First-principles data

the reaction CH3C(CH2)N* → CH3C(CH)N* + H* on Al/Ni-terminated NiAl(110) by harmonic transition-state theory on rev-vdW-DF2 (remark: this method missed its lab check on barriers) -> log10 k_fwd (s⁻¹) at 200 °C 7.2, log10 k_fwd (s⁻¹) at 300 °C 8.2, log10 k_fwd (s⁻¹) at 400 °C 9.0, log10 of the reverse rate constant in s⁻¹ at 300 °C, per site at unit coverages 8.4
fluorine-terminated m-HfO₂(1̄11) with a F surface density of 18.3 nm⁻², ligand transfer F* + Zn(C2H5)2 → C2H5* + ZnF(C2H5), which hands C2H5 to a top Hf atom (originally bonded to 5 F and 3 O), 1.31 nm² cell by HSE06-D3(BJ)//r2SCAN+rVV10 (remark: r2SCAN+rVV10 missed its lab check on barriers; a higher saddle may lie on the way; the starting site has a lower form; the surface is metastable, as it has a lower form) -> energy barrier from the adsorbed state 0.11 eV, ΔETS (relative to the separated reactants) -0.55 eV, transition-state energy relative to the adsorbed products 0.17 eV, overall barrier including desorption (largest rise from any state to a later one) 1.67 eV
O interstitial in amorphous InGaZnO₄ (cooling rate 270 K/ps), at a site where it rests at charge 0 as a peroxide ion, with O bonded to Ga at 2.10 Å, In at 2.19 Å, Ga at 2.28 Å, and O bonded to In at 2.22 Å, In at 2.24 Å, Fermi level at the conduction band minimum, against ½O2 by DD-PBE0 (remark: a learned potential made the glass; not checked against measurements, and a related check on crystals missed; a single hole may be bound too weakly; one site in one model; includes a lasting rearrangement of the glass) -> defect formation energy E^f[X^q] for q = -1 -0.35 eV
loss of neutral Ir(O₂CH) on electron ionization of gaseous Ir(O₂CH)₂ to leave a rearranged O₂CH⁺ cation and 2 free electrons by ωB97M-V//ωB97X-D3(BJ) (remark: not checked against measurements; a ground state's spin is unsure) -> thermodynamic threshold (T = 0 K) 12.49 eV
Pb replacing Cu at the Σ5 [001](210) symmetrical tilt boundary of fcc Cu, one Pb atom per 0.14 nm² of boundary, pulled along its normal at 0 K with the lateral lattice held, 30-site bicrystal 3.6 Å across at its narrowest with boundaries 12 Å apart, strain counted from the clean bicrystal's length, tension positive by PBEsol -> axial stress at an applied strain of 18% 9.5 GPa, axial stress at an applied strain of 21% 10.2 GPa, axial stress at an applied strain of 22.5% 10.4 GPa
Ta(CH₃OH)(NH₂) adsorbed on the N-terminated (101̄1) surface of ε-TaN by optB88-vdW//rev-vdW-DF2 (remark: the same calculation in rev-vdW-DF2 missed its lab check) -> formation energy referenced to solid Ta and gas-phase CH₄, H₂O, NH₃ and H₂ -0.86 eV
dissociation step *Al(CH₃)₃Br → *Al(CH₃)₂Br + *CH₃ on the (110) facet of Mo by r2SCAN+rVV10//rev-vdW-DF2 (remark: the same calculation in rev-vdW-DF2 missed its lab check; an adsorbate has partly split; a pose with a barely broken bond is lower; the path may rise further; only an estimate, as no saddle converged; a reactant or product has no intact minimum; further bonds break past the saddle) -> Ea from the adsorbed reactant 0.13 eV
surface step cyclo[CH(SiH)CHCHCHCH]* → cyclo[CH(Si)CHCHCHCH]* + H* on the Ru/Si-terminated CsCl-type RuSi(110) surface by rev-vdW-DF2 (remark: not checked against measurements) -> reaction energy for separately adsorbed reactants and products 0.35 eV